CH2CH2I(ads) on Rh(111) with an initial acetylacetonate coverage of 1.9 per nm², 1.57 nm² cell, acac: acetylacetonate; rev-vdW-DF2 (remark: this method missed its lab check on clean surfaces; an adsorbed state may be short-lived); E_f [CH4(g)/HI(g)/H2(g) reference]: 0.72 eV
In on Hf's site near the interface of amorphous HfO2 on amorphous In3GaZn2O8, 2.1 Å into the amorphous HfO2 from interface 1, at a site bonded to 8 O, Fermi level at the VBM of amorphous In3GaZn2O8, against tetragonal In and hcp Hf; HISS (remark: one site in one model; a hybrid's energy for a metal is a doubtful reference; not checked against measurements); ΔEf, charge state +1: 6.66 eV; ΔEf, charge state 0: 8.31 eV; ΔEf, charge state -1: 9.52 eV
interface-adjacent H interstitial in the Al2O3/Al0.25Ga0.75N(0001) heterostructure, 0.9 Å into the Al0.25Ga0.75N from interface 2, the N face, (000-1), of Al0.25Ga0.75N against Al2O3, bonded to 1 N at charge +1, bonded to 2 Al at charge -1, Fermi level at the VBM of Al0.25Ga0.75N, against H2 molecules; DFT (r2SCAN) (remark: one site in one model; not checked against measurements); ΔEf, charge state +1: -1.58 eV
CH3O on the Hf/N-terminated (100) surface of HfN; optB88-vdW//rev-vdW-DF2 (remark: the same calculation in rev-vdW-DF2 missed its lab check); E_f [CH4(g)/H2O(g)/H2(g) reference]: -0.93 eV
Co(CH3CH(CH3)NCHCNCH(CH3)CH3) adspecies on the (110) surface of Co/Si-terminated CoSi2; RPBE//rev-vdW-DF2 (remark: the same calculation in rev-vdW-DF2 missed its lab check); formation energy w.r.t. Co(s) + CH4(g) + NH3(g) + H2(g): 8.37 eV
Cl_i in a melt-quenched a-InGaZnO4 model, dT/dt = -270 K/ps during the quench, relative to ½Cl2 with EF at the conduction band minimum, for a site whose q = -1 configuration is chloride, Cl bridging two In atoms at 2.53 and 2.71 Å; HISS (remark: a learned potential made the glass; not checked against measurements; one site in one model); ΔEf (charge -1): -2.27 eV
interstitial H near the interface of HfO2 on In-terminated InP(001), 4.5 Å into the InP from interface 2, the lower cation-terminated (001) face of InP against HfO2, bonded to 1 H at charge +1, bonded to 1 In at charge -1, Fermi level at the VBM of InP, against H2 molecules; DFT (r2SCAN) (remark: one site in one model; its depth differs with its charge; not checked against measurements); ΔEf, charge state -1: 2.12 eV
Ir(100) with adsorbed CH2C(O)CHC(CH2)O; RPBE//rev-vdW-DF2 (remark: the same calculation in rev-vdW-DF2 missed its lab check); E_f [CH4(g)/H2O(g)/H2(g) reference]: 6.58 eV
near-interface O vacancy at the nitrided SiO2/Si(001) interface, 1.1 Å deep in amorphous SiO2 measured from interface 1, site bonded to 2 Si atoms, Fermi level at the VBM of Si, O2 molecules as reservoir; HISS (remark: one site in one model; not checked against measurements); ΔEf, charge state +2: 8.15 eV; ΔEf, charge state +1: 8.05 eV; ΔEf, charge state 0: 5.80 eV
interstitial O near the interface of amorphous SiO2 on amorphous InGaZnO4 (model 2), 6.3 Å into the amorphous InGaZnO4 from interface 2, bonded to 1 Ga + 1 In + 1 Zn at charge +2, bonded to 1 Ga + 1 In + 1 Zn at charge -2, Fermi level at the VBM of amorphous InGaZnO4, against O2 molecules; hybrid DFT (HSE06) (remark: one site in one model; the defect moves or rebonds away from this site; not converged with the cell's size; its depth differs with its charge; not checked against measurements); ΔEf, charge state -2: 4.56 eV
Ti(CH3)Cp adsorbed on Si/Ti-terminated C54-TiSi2(131) (axes a < b < c); optB88-vdW//rev-vdW-DF2 (remark: the same calculation in rev-vdW-DF2 missed its lab check); energy of formation from Ti(s), CH4(g) and H2(g): 2.85 eV
Si vacancy near the interface between SiO2 and relaxed Si0.5Ge0.5(001), depth 3.3 Å in Si0.5Ge0.5 from interface 2, site bonded to 2 Ge and 2 Si, EF at VBM of Si0.5Ge0.5, relative to Si; hybrid DFT (HSE06) (remark: one site in one model; not checked against measurements); ΔEf, charge state +1: 3.55 eV